Simulation summary

## ScGeSi in Cmcm, wavelength: 633, thickness: 10
GGA-PBEsol results
least plasma energy over polarisations: 4.67 eV
reflectance at 633 nm: 59 %
plasmonic quality −ε1/ε2 at 633 nm: 0.15
lightness L*: 80
redness a*: 1
yellowness b*: 1

## SbTeBr in Pnma
r²SCAN results
electronic permittivity: 9.43

## Li2LaSe2I in P-3m1
GGA-PBEsol results
share of the other modes' expansion at 300 K that stiffening modes cancel, by PBEsol: 0.0 %
adiabatic warming under pressure at 300 K by PBEsol: 18.3 K/GPa

## Pb3O2Br2 in Pnma
r2SCAN+rVV10 results
hole mass in the heaviest direction: 6.83 mₑ
holes' distance to the next band at their edge: 0.08 eV
electrons' least distance to the next band, among the states near their edge: 0.00 eV
holes' least distance to the next band, among the states near their edge: 0.00 eV
distance from the electrons' edge to the other spin's: 0.00 eV
distance from the holes' edge to the other spin's: 0.00 eV

## Sc2IrIn in P4/mmm
r²SCAN results
density: 8.42 g/cm³
cohesive energy: 5.23 eV/atom
states at Fermi level: 0.508 per eV per atom

## Na2Li2Cu4S5 in I-4m2
r2SCAN+rVV10 results
density: 3.68 g/cm³
energy above competing phases: 73 meV/atom
cohesive energy: 3.65 eV/atom
states at Fermi level: 0.45 per eV per atom

## K2(ClF4)(HF2) in P4/mbm
HSE results
volume: 15.8 Å³ per atom

## NaMnCdGe2 in P2_1/m
r²SCAN results
net moment: 0.00 μB per atom

## Rh3Pb2Sn in P6/mmm
r²SCAN results
energy of formation: -0.21 eV per atom

## InTaOBr4 in C2
r2SCAN+rVV10 results
density: 5.64 g/cm³
energy above competing phases: 19 meV/atom
cohesive energy: 4.23 eV/atom

## PbGa2SiS6 in P1
r²SCAN results
electronic permittivity: 6.04

## RbGaO2 in I-42d
r²SCAN results
density: 4.79 g/cm³
energy above competing phases: -82 meV/atom
cohesive energy: 4.33 eV/atom